Li2ZnSiTe4 (space group I-42m, #121); r2SCAN+rVV10; magnetic moment per atom 0.00 Bohr magnetons per atom
KNaAsP2 (space group Fmmm, #69); r2SCAN+rVV10; magnetic moment per atom 0.00 Bohr magnetons per atom
KCu4In4 (space group I4/m, #87); r²SCAN; magnetic moment per atom 0.00 Bohr magnetons per atom
Na2Au3Ge (space group R-3m); r²SCAN; magnetic moment per atom 0.00 Bohr magnetons per atom